ordered Sb2Se1.5Te1.5 (010) surface in C2/m, #12, 4.1 Å thick film; DFT (LDA); E_vac − E_CBM: 3.73 eV